First-principles data

When Au$_{2}$YSi$_{2}$ in I4/mmm (relaxed using the r2SCAN functional) is calculated with r²SCAN + Boltzmann transport with a constant relaxation time (remark: this method missed its lab check on Hall coefficients for a constant mean free path), the ordinary low-field Hall coefficient R$_{H}$ for B ∥ a at 295 K (negative for electrons) is 1.90 ×10⁻¹⁰ m³/C, the initial slope dρ_H/dB of the ordinary Hall resistivity at 295 K for B ∥ c (negative if electron-like) is 0.779 ×10⁻¹⁰ m³/C and the orientationally averaged weak-field ordinary Hall coefficient at 295 K is 1.52 ×10⁻¹⁰ m³/C.
We ran r²SCAN + spin-orbit coupling + Boltzmann transport with a constant relaxation time on Os$_{2}$LuSi$_{2}$ in I4/mmm (relaxed using the r2SCAN functional) (remark: the same calculation in r2SCAN missed its lab check on Hall coefficients for a constant mean free path) and found that its ordinary low-field Hall coefficient R$_{H}$ for B ∥ a at 295 K (negative for electrons) is 1.27 ×10⁻¹⁰ m³/C, its initial slope dρ_H/dB of the ordinary Hall resistivity at 295 K for B ∥ c (negative if electron-like) is 1.50 ×10⁻¹⁰ m³/C and its orientationally averaged weak-field ordinary Hall coefficient at 295 K is 1.35 ×10⁻¹⁰ m³/C.
When MgCu4In in F-43m (r2SCAN structure) is calculated with HSE06 + Boltzmann transport with a constant mean free path (remark: the same calculation in r2SCAN missed its lab check; the mean Hall coefficient's sign depends on the scattering that is assumed), the low-field ordinary Hall constant at 295 K (positive if hole-like) is 0.815 ×10⁻¹⁰ m³/C.
When GaSc$_{3}$C in Pm$\bar{3}$m (relaxed using the r2SCAN functional) is calculated with r²SCAN + spin-orbit coupling + Boltzmann transport with a constant mean free path (remark: the same calculation in r2SCAN missed its lab check; its Fermi surface is small, so slight doping could change this greatly), the low-field ordinary Hall constant at 295 K (positive if hole-like) is -157 ×10⁻¹⁰ m³/C.
When Pb$_{3}$Lu$_{5}$ in P6$_{3}$/mcm (relaxed using the r2SCAN functional) is calculated with r²SCAN + spin-orbit coupling + Boltzmann transport with a constant relaxation time (remark: the same calculation in r2SCAN missed its lab check on Hall coefficients for a constant mean free path), the ordinary low-field Hall coefficient R$_{H}$ for B ∥ a at 295 K (negative for electrons) is -27.2 ×10⁻¹⁰ m³/C, the initial slope dρ_H/dB of the ordinary Hall resistivity at 295 K for B ∥ c (negative if electron-like) is -4.30 ×10⁻¹⁰ m³/C and the orientationally averaged weak-field ordinary Hall coefficient at 295 K is -19.5 ×10⁻¹⁰ m³/C.
When OsHfSi in P$\bar{6}$2m (relaxed using the r2SCAN functional) is calculated with r²SCAN + Boltzmann transport with a constant relaxation time (remark: this method missed its lab check on Hall coefficients for a constant mean free path; a component's sign depends on the scattering that is assumed; so anisotropic that a polycrystal's value can lie far from the mean), the ordinary low-field Hall coefficient R$_{H}$ for B ∥ a at 295 K (negative for electrons) is 0.102 ×10⁻¹⁰ m³/C, the initial slope dρ_H/dB of the ordinary Hall resistivity at 295 K for B ∥ c (negative if electron-like) is -13.5 ×10⁻¹⁰ m³/C and the orientationally averaged weak-field ordinary Hall coefficient at 295 K is -4.42 ×10⁻¹⁰ m³/C.
When CuZr$_{2}$Si$_{4}$ in Cmcm (r2SCAN-optimized geometry with lattice parameters c < a < b) is calculated with PBEsol + Boltzmann transport with a constant relaxation time (remark: the same calculation in r2SCAN missed its lab check on Hall coefficients for a constant mean free path; a component's sign depends on the scattering that is assumed; so anisotropic that a polycrystal's value can lie far from the mean), the ordinary low-field Hall coefficient R$_{H}$ for B ∥ a at 295 K (negative for electrons) is 7.72 ×10⁻¹⁰ m³/C, the normal Hall coefficient at 295 K (low field along b, negative for n-type conduction) is -0.801 ×10⁻¹⁰ m³/C, the initial slope dρ_H/dB of the ordinary Hall resistivity at 295 K for B ∥ c (negative if electron-like) is 10.8 ×10⁻¹⁰ m³/C and the orientationally averaged weak-field ordinary Hall coefficient at 295 K is 5.90 ×10⁻¹⁰ m³/C.
When Pd$_{3}$NaO$_{4}$ in Pm$\bar{3}$n (relaxed using the r2SCAN functional) is calculated with r²SCAN + spin-orbit coupling + Boltzmann transport with a constant relaxation time (remark: the same calculation in r2SCAN missed its lab check on Hall coefficients for a constant mean free path), the low-field ordinary Hall constant at 295 K (positive if hole-like) is 1.91 ×10⁻¹⁰ m³/C.
We ran r²SCAN + Boltzmann transport with a constant mean free path on AlB2-type Ga$_{2}$Ca in P6/mmm (relaxed using the r2SCAN functional) (remark: this method missed its lab check; the lattice has imaginary phonons at 295 K in one or more functionals; a component's sign depends on the scattering that is assumed) and found that its ordinary low-field Hall coefficient R$_{H}$ for B ∥ a at 295 K (negative for electrons) is 0.080 ×10⁻¹⁰ m³/C, its initial slope dρ_H/dB of the ordinary Hall resistivity at 295 K for B ∥ c (negative if electron-like) is 8.56 ×10⁻¹⁰ m³/C and its orientationally averaged weak-field ordinary Hall coefficient at 295 K is 2.91 ×10⁻¹⁰ m³/C.
When BaPdSi3 in I4mm (r2SCAN structure) is calculated with PBEsol + Boltzmann transport with a constant mean free path (remark: the same calculation in r2SCAN missed its lab check), the ordinary low-field Hall coefficient R$_{H}$ for B ∥ a at 295 K (negative for electrons) is 0.248 ×10⁻¹⁰ m³/C, the initial slope dρ_H/dB of the ordinary Hall resistivity at 295 K for B ∥ c (negative if electron-like) is 1.17 ×10⁻¹⁰ m³/C and the orientationally averaged weak-field ordinary Hall coefficient at 295 K is 0.556 ×10⁻¹⁰ m³/C.
We ran r²SCAN + spin-orbit coupling + Boltzmann transport with a constant relaxation time on AuCu3-type Sn$_{3}$Y in Pm$\bar{3}$m (relaxed using the r2SCAN functional) (remark: the same calculation in r2SCAN missed its lab check on Hall coefficients for a constant mean free path; the mean Hall coefficient's sign depends on the scattering that is assumed) and found that its low-field ordinary Hall constant at 295 K (positive if hole-like) is 0.527 ×10⁻¹⁰ m³/C.
We ran r²SCAN + spin-orbit coupling + Boltzmann transport with a constant relaxation time on Cd$_{2}$Lu in P6/mmm (relaxed using the r2SCAN functional) (remark: the same calculation in r2SCAN missed its lab check on Hall coefficients for a constant mean free path; the lattice has imaginary phonons at 295 K in one or more functionals; the mean Hall coefficient's sign depends on the scattering that is assumed) and found that its ordinary low-field Hall coefficient R$_{H}$ for B ∥ a at 295 K (negative for electrons) is -1.04 ×10⁻¹⁰ m³/C, its initial slope dρ_H/dB of the ordinary Hall resistivity at 295 K for B ∥ c (negative if electron-like) is 2.71 ×10⁻¹⁰ m³/C and its orientationally averaged weak-field ordinary Hall coefficient at 295 K is 0.210 ×10⁻¹⁰ m³/C.
We ran LAK + Boltzmann transport with a constant relaxation time on CaRhIn in Pnma (r2SCAN structure, axes b < a < c) (remark: the same calculation in r2SCAN missed its lab check on Hall coefficients for a constant mean free path; a component's sign depends on the scattering that is assumed) and found that its ordinary low-field Hall coefficient R$_{H}$ for B ∥ a at 295 K (negative for electrons) is -0.145 ×10⁻¹⁰ m³/C, its normal Hall coefficient at 295 K (low field along b, negative for n-type conduction) is -4.02 ×10⁻¹⁰ m³/C, its initial slope dρ_H/dB of the ordinary Hall resistivity at 295 K for B ∥ c (negative if electron-like) is 0.248 ×10⁻¹⁰ m³/C and its orientationally averaged weak-field ordinary Hall coefficient at 295 K is -1.31 ×10⁻¹⁰ m³/C.
When NiTaGe in Pnma (after r2SCAN structural relaxation, unit cell with b < a < c) is calculated with HSE06 + Boltzmann transport with a constant mean free path (remark: the same calculation in r2SCAN missed its lab check; a component's sign depends on the scattering that is assumed), the ordinary low-field Hall coefficient R$_{H}$ for B ∥ a at 295 K (negative for electrons) is 2.81 ×10⁻¹⁰ m³/C, the normal Hall coefficient at 295 K (low field along b, negative for n-type conduction) is 3.74 ×10⁻¹⁰ m³/C, the initial slope dρ_H/dB of the ordinary Hall resistivity at 295 K for B ∥ c (negative if electron-like) is 1.65 ×10⁻¹⁰ m³/C and the orientationally averaged weak-field ordinary Hall coefficient at 295 K is 2.73 ×10⁻¹⁰ m³/C.
We ran HSE06 + Boltzmann transport with a constant relaxation time on cubic TaC (relaxed using the r2SCAN functional) (remark: the same calculation in r2SCAN missed its lab check on Hall coefficients for a constant mean free path) and found that its low-field ordinary Hall constant at 295 K (positive if hole-like) is -1.05 ×10⁻¹⁰ m³/C.
We ran LAK + Boltzmann transport with a constant mean free path on CsCl-type AlY (relaxed using the r2SCAN functional) (remark: the same calculation in r2SCAN missed its lab check) and found that its low-field ordinary Hall constant at 295 K (positive if hole-like) is -2.89 ×10⁻¹⁰ m³/C.
When TaIr in Pmma (r2SCAN structure, axes b < c < a) is calculated with r²SCAN + Boltzmann transport with a constant mean free path (remark: this method missed its lab check; a component's sign depends on the scattering that is assumed; the bands' parts of the mean Hall coefficient nearly cancel, so unequal scattering could change even its sign), the ordinary low-field Hall coefficient R$_{H}$ for B ∥ a at 295 K (negative for electrons) is -0.310 ×10⁻¹⁰ m³/C, the normal Hall coefficient at 295 K (low field along b, negative for n-type conduction) is 0.600 ×10⁻¹⁰ m³/C, the initial slope dρ_H/dB of the ordinary Hall resistivity at 295 K for B ∥ c (negative if electron-like) is 0.876 ×10⁻¹⁰ m³/C and the orientationally averaged weak-field ordinary Hall coefficient at 295 K is 0.389 ×10⁻¹⁰ m³/C.
When LuB$_{4}$ in P4/mbm (relaxed using the r2SCAN functional) is calculated with LAK + Boltzmann transport with a constant mean free path (remark: the same calculation in r2SCAN missed its lab check; so anisotropic that a polycrystal's value can lie far from the mean), the ordinary low-field Hall coefficient R$_{H}$ for B ∥ a at 295 K (negative for electrons) is -1.65 ×10⁻¹⁰ m³/C, the initial slope dρ_H/dB of the ordinary Hall resistivity at 295 K for B ∥ c (negative if electron-like) is -11.0 ×10⁻¹⁰ m³/C and the orientationally averaged weak-field ordinary Hall coefficient at 295 K is -4.77 ×10⁻¹⁰ m³/C.
We ran r²SCAN + spin-orbit coupling + Boltzmann transport with a constant mean free path on B2 RhY in Pm$\bar{3}$m (relaxed using the r2SCAN functional) (remark: the same calculation in r2SCAN missed its lab check; the mean Hall coefficient's sign depends on the scattering that is assumed) and found that its low-field ordinary Hall constant at 295 K (positive if hole-like) is -0.083 ×10⁻¹⁰ m³/C.
When 3R-Ta$_{2}$CS$_{2}$ (relaxed using the r2SCAN functional) is calculated with r²SCAN + spin-orbit coupling + Boltzmann transport with a constant mean free path (remark: the same calculation in r2SCAN missed its lab check; without dispersion, so weakly bound layers or chains may lie too far apart; so anisotropic that a polycrystal's value can lie far from the mean; numerically unsure, as it hardly conducts in one direction), the ordinary low-field Hall coefficient R$_{H}$ for B ∥ a at 295 K (negative for electrons) is 5.67 ×10⁻¹⁰ m³/C, the initial slope dρ_H/dB of the ordinary Hall resistivity at 295 K for B ∥ c (negative if electron-like) is -4.82 ×10⁻¹⁰ m³/C and the orientationally averaged weak-field ordinary Hall coefficient at 295 K is 2.18 ×10⁻¹⁰ m³/C.
When Sn$_{6}$Zn$_{3}$Ca$_{2}$ in Cmcm (r2SCAN-optimized geometry with lattice parameters c < a < b) is calculated with LAK + Boltzmann transport with a constant mean free path (remark: the same calculation in r2SCAN missed its lab check; the mean Hall coefficient's sign depends on the scattering that is assumed), the ordinary low-field Hall coefficient R$_{H}$ for B ∥ a at 295 K (negative for electrons) is 4.16 ×10⁻¹⁰ m³/C, the normal Hall coefficient at 295 K (low field along b, negative for n-type conduction) is -13.6 ×10⁻¹⁰ m³/C, the initial slope dρ_H/dB of the ordinary Hall resistivity at 295 K for B ∥ c (negative if electron-like) is 0.509 ×10⁻¹⁰ m³/C and the orientationally averaged weak-field ordinary Hall coefficient at 295 K is -2.97 ×10⁻¹⁰ m³/C.
When GaRh$_{5}$Sc$_{2}$B$_{2}$ in P4/mbm (relaxed using the r2SCAN functional) is calculated with PBEsol + Boltzmann transport with a constant relaxation time (remark: the same calculation in r2SCAN missed its lab check on Hall coefficients for a constant mean free path; so anisotropic that a polycrystal's value can lie far from the mean), the ordinary low-field Hall coefficient R$_{H}$ for B ∥ a at 295 K (negative for electrons) is 6.69 ×10⁻¹⁰ m³/C, the initial slope dρ_H/dB of the ordinary Hall resistivity at 295 K for B ∥ c (negative if electron-like) is 19.3 ×10⁻¹⁰ m³/C and the orientationally averaged weak-field ordinary Hall coefficient at 295 K is 10.9 ×10⁻¹⁰ m³/C.
When Rh$_{3}$LuB$_{2}$ in P6/mmm (relaxed using the r2SCAN functional) is calculated with LAK + Boltzmann transport with a constant mean free path (remark: the same calculation in r2SCAN missed its lab check; may not be converged; so anisotropic that a polycrystal's value can lie far from the mean), the ordinary low-field Hall coefficient R$_{H}$ for B ∥ a at 295 K (negative for electrons) is 1.94 ×10⁻¹⁰ m³/C, the initial slope dρ_H/dB of the ordinary Hall resistivity at 295 K for B ∥ c (negative if electron-like) is 2.17 ×10⁻¹⁰ m³/C and the orientationally averaged weak-field ordinary Hall coefficient at 295 K is 2.02 ×10⁻¹⁰ m³/C.
When RuZrAs in P$\bar{6}$2m (relaxed using the r2SCAN functional) is calculated with LAK + Boltzmann transport with a constant relaxation time (remark: the same calculation in r2SCAN missed its lab check on Hall coefficients for a constant mean free path; so anisotropic that a polycrystal's value can lie far from the mean), the ordinary low-field Hall coefficient R$_{H}$ for B ∥ a at 295 K (negative for electrons) is -0.462 ×10⁻¹⁰ m³/C, the initial slope dρ_H/dB of the ordinary Hall resistivity at 295 K for B ∥ c (negative if electron-like) is 19.5 ×10⁻¹⁰ m³/C and the orientationally averaged weak-field ordinary Hall coefficient at 295 K is 6.21 ×10⁻¹⁰ m³/C.
When YPdGa2 in Cmcm (r2SCAN structure, axes a < c < b) is calculated with PBEsol + Boltzmann transport with a constant relaxation time (remark: the same calculation in r2SCAN missed its lab check on Hall coefficients for a constant mean free path), the ordinary low-field Hall coefficient R$_{H}$ for B ∥ a at 295 K (negative for electrons) is 2.16 ×10⁻¹⁰ m³/C, the normal Hall coefficient at 295 K (low field along b, negative for n-type conduction) is 7.66 ×10⁻¹⁰ m³/C, the initial slope dρ_H/dB of the ordinary Hall resistivity at 295 K for B ∥ c (negative if electron-like) is 4.67 ×10⁻¹⁰ m³/C and the orientationally averaged weak-field ordinary Hall coefficient at 295 K is 4.83 ×10⁻¹⁰ m³/C.
When Cd$_{3}$Lu in Cmcm (r2SCAN-optimized geometry with lattice parameters c < a < b) is calculated with LAK + Boltzmann transport with a constant relaxation time (remark: the same calculation in r2SCAN missed its lab check on Hall coefficients for a constant mean free path; the mean Hall coefficient's sign depends on the scattering that is assumed), the ordinary low-field Hall coefficient R$_{H}$ for B ∥ a at 295 K (negative for electrons) is -1.10 ×10⁻¹⁰ m³/C, the normal Hall coefficient at 295 K (low field along b, negative for n-type conduction) is -0.423 ×10⁻¹⁰ m³/C, the initial slope dρ_H/dB of the ordinary Hall resistivity at 295 K for B ∥ c (negative if electron-like) is -0.267 ×10⁻¹⁰ m³/C and the orientationally averaged weak-field ordinary Hall coefficient at 295 K is -0.595 ×10⁻¹⁰ m³/C.
We ran r²SCAN + Boltzmann transport with a constant relaxation time on InPd$_{2}$La in P6$_{3}$/mmc (relaxed using the r2SCAN functional) (remark: this method missed its lab check on Hall coefficients for a constant mean free path) and found that its ordinary low-field Hall coefficient R$_{H}$ for B ∥ a at 295 K (negative for electrons) is -1.80 ×10⁻¹⁰ m³/C, its initial slope dρ_H/dB of the ordinary Hall resistivity at 295 K for B ∥ c (negative if electron-like) is -1.48 ×10⁻¹⁰ m³/C and its orientationally averaged weak-field ordinary Hall coefficient at 295 K is -1.69 ×10⁻¹⁰ m³/C.
When CuTi$_{2}$ in I4/mmm (relaxed using the r2SCAN functional) is calculated with PBEsol + Boltzmann transport with a constant relaxation time (remark: the same calculation in r2SCAN missed its lab check on Hall coefficients for a constant mean free path), the ordinary low-field Hall coefficient R$_{H}$ for B ∥ a at 295 K (negative for electrons) is 5.93 ×10⁻¹⁰ m³/C, the initial slope dρ_H/dB of the ordinary Hall resistivity at 295 K for B ∥ c (negative if electron-like) is 0.660 ×10⁻¹⁰ m³/C and the orientationally averaged weak-field ordinary Hall coefficient at 295 K is 4.18 ×10⁻¹⁰ m³/C.
When MoSi2-type PdZr$_{2}$ in I4/mmm (relaxed using the r2SCAN functional) is calculated with PBEsol + Boltzmann transport with a constant relaxation time (remark: the same calculation in r2SCAN missed its lab check on Hall coefficients for a constant mean free path), the ordinary low-field Hall coefficient R$_{H}$ for B ∥ a at 295 K (negative for electrons) is 1.67 ×10⁻¹⁰ m³/C, the initial slope dρ_H/dB of the ordinary Hall resistivity at 295 K for B ∥ c (negative if electron-like) is -2.22 ×10⁻¹⁰ m³/C and the orientationally averaged weak-field ordinary Hall coefficient at 295 K is 0.371 ×10⁻¹⁰ m³/C.
When RuYSi in Pnma (after r2SCAN structural relaxation, unit cell with b < a < c) is calculated with r²SCAN + Boltzmann transport with a constant relaxation time (remark: this method missed its lab check on Hall coefficients for a constant mean free path; so anisotropic that a polycrystal's value can lie far from the mean), the ordinary low-field Hall coefficient R$_{H}$ for B ∥ a at 295 K (negative for electrons) is 1.05 ×10⁻¹⁰ m³/C, the normal Hall coefficient at 295 K (low field along b, negative for n-type conduction) is 8.30 ×10⁻¹⁰ m³/C, the initial slope dρ_H/dB of the ordinary Hall resistivity at 295 K for B ∥ c (negative if electron-like) is 3.90 ×10⁻¹⁰ m³/C and the orientationally averaged weak-field ordinary Hall coefficient at 295 K is 4.42 ×10⁻¹⁰ m³/C.
When TaZn2 in P63/mmc (r2SCAN structure) is calculated with r²SCAN + Boltzmann transport with a constant relaxation time (remark: this method missed its lab check on Hall coefficients for a constant mean free path; the mean Hall coefficient's sign depends on the scattering that is assumed), the ordinary low-field Hall coefficient R$_{H}$ for B ∥ a at 295 K (negative for electrons) is -8.09 ×10⁻¹⁰ m³/C, the initial slope dρ_H/dB of the ordinary Hall resistivity at 295 K for B ∥ c (negative if electron-like) is -10.7 ×10⁻¹⁰ m³/C and the orientationally averaged weak-field ordinary Hall coefficient at 295 K is -8.97 ×10⁻¹⁰ m³/C.
When CsCl-type IrGa in Pm-3m (r2SCAN structure) is calculated with r²SCAN + Boltzmann transport with a constant mean free path (remark: this method missed its lab check; the mean Hall coefficient's sign depends on the scattering that is assumed; the bands' parts of the mean Hall coefficient nearly cancel, so unequal scattering could change even its sign), the low-field ordinary Hall constant at 295 K (positive if hole-like) is -1.03 ×10⁻¹⁰ m³/C.